When scandium(III) telluride (Sc2Te3) [R-3c, #167] is calculated with SCAN+rVV10 (remark: doubtful: it includes the strain energy of another functional's geometry), the formation energy is -1.3 eV per atom.
We ran WC on a 2D form of Sn3Ge3S4Se8 (remark: doubtful: it includes the strain energy of another functional's geometry) and found that its energy of mixing from Sn3S2Se4 and Ge3S2Se4 as such sheets is 18.65 meV/atom.
We ran TM on a (110)-oriented CdPb2SeTe2 surface [C2/m, #12] (8.3 Å film) and found that its electron affinity is 3.4 eV.
When the neutral vanadium vacancy (site 1 of 7) in Pd3V13 [Amm2, #38] (32-atom cell, V-rich) is calculated with vdW-DF3-opt1 (remark: doubtful: it includes the strain energy of another functional's geometry), the formation energy is 2.7 eV.
We ran HLE17 on Al5Ga [P-3m1, #164] and found that its density of states within about 0.2 eV of the Fermi level is 0.390 states/eV per atom.
We ran r2SCAN+D3(BJ) on PtHf2Se3Te3 [Cm, #8] and found that its volume is 27 Å³ per atom.
When the (110) surface of La2AuGe [Fm-3m] (7.9 Å film) is calculated with r2SCAN+SOC, the work function is 3.1 eV.
When ZnRu4Ni2Hf [Amm2, #38] is calculated with HSE06, the calculated band gap is 0.0 eV.
When a (101)-oriented Pt2Rh4Sc2B surface [I4/mmm, #139] (9.2 Å film) is calculated with HSE06 (remark: doubtful: it includes the strain energy of another functional's geometry), the surface energy is 2.2 J/m².
We ran PBEsol on a neutral Sc interstitial in Sc5Ni2Bi [I4/mcm] (32-atom cell, from the pure elements) and found that its formation energy is 2.0 eV.
We ran HSE06 on a substitutional Sc impurity at the Zn site in zinc telluride (ZnTe) [P6_422, #181] (1 in 12) and found that its calculated widest gap near the Fermi level is 1.347 eV and its calculated gap between filled and empty levels is 0.000 eV. When undoped ZnTe (F-43m) is measured, the band gap is 2.2 eV (approximate).
When a (110)-oriented Y2Mg3 surface [P4/mmm, #123] (5.3 Å film) is calculated with HSE06, the density of states within about 0.2 eV of the Fermi level is 0.674 states/eV per atom.
We ran r2SCAN on the (0001) surface of alpha-Ga2O3 [R-3c] (9.0 Å film) and found that its mean distance to the nearest neighbour is 1.878 Å, its distance between the film's outermost nuclei is 6.955 Å and its shortest distance between two atoms is 1.779 Å.
We ran r2SCAN on neutral Al on the Ga site in AlGa2In3As6 [Pmm2, #25] (24-atom cell) and found that its mean outward shift of the defect site's first shell of neighbours is -0.004 Å and its largest shift of a host atom is 0.006 Å.
When a (100)-oriented RaI4 surface [P-1, #2] (5.8 Å film) is calculated with r2SCAN, the ionization energy is 6.5 eV.
When a neutral Ga vacancy in Sc2CuGa2 [P4/mbm] (30-atom cell) is calculated with HISS, the density of states within about 0.4 eV of the Fermi level is 0.429 states/eV per atom.
When a 2D form of WNbS3Se [Pm, #6] (2 layers) is calculated with rVV10 (remark: doubtful), the work function is 5.7 eV.
We ran HSE06 on Hf4Ti2SiGe3 [Cm] and found that its calculated band gap is 0.0 eV.
We ran PBEsol on a substitutional Ni impurity at the Cu site in AlCuPtRh [F-43m, #216] (1 in 8) (remark: doubtful) and found that its net spin moment of the cell is 0.972 μB.
We ran r2SCAN on ordered Mg2RuAl0.25In0.75 [Imm2, #44] and found that its formation energy is -0.1 eV per atom.
When the neutral Bi vacancy (12-fold site) in Bi2Mg [C2/m, #12] (36-atom cell, Bi-rich) is calculated with PBEsol, the formation energy is 0.5 eV.
We ran HSE06 on a (100)-oriented ordered Cd0.5Zn0.5O surface [Pna2_1, #33] (11.8 Å film) and found that its surface energy is 0.8 J/m².
We ran HISS on the (100) surface of In3Ga2As3Sb2 [Imm2] (6.5 Å film) and found that its calculated smallest direct gap is 1.034 eV.
When the (10-10) face of chromium monogermanide (CrGe) [P6/mmm, #191] (5.7 Å film) is calculated with PBEsol (remark: doubtful), the surface energy is 2.0 J/m².